First-principles data

At the SevenNet-l3i5 (machine-learned potential) level, In2GaAlO6 (space group R3) shows an elastic tensor component C44 of 68.19 GPa, a Poisson's ratio from the Hill-averaged bulk and shear moduli of 0.293, an aggregate compressional wave velocity V_P of 6.465 km/s, a polycrystalline transverse sound velocity of 3.497 km/s and a Debye temperature from elastic constants of 522.0 K.

According to LAK, monoclinic K2PbSnO3 (space group No. 5) (ε_biax = +1% in the (001) plane) (remark: doubtful: it includes the strain energy of another functional's geometry) has a ΔE vs. the undeformed cell of -1.220 meV atom⁻¹.

At the PET-OMat-S (machine-learned potential) level, tetragonal YSc2InN4 (space group No. 119) (+1.6% [110] uniaxial strain, lateral dimensions fixed) shows a ΔE vs. the undeformed cell of 3.148 meV atom⁻¹ and a uniaxial stress (tension positive) of 4.899 GPa.

According to MACE-MPA-0 (machine-learned potential), monoclinic CoPtNi6Si8 (space group No. 6) has a formation energy from the elements of -0.5 eV per atom.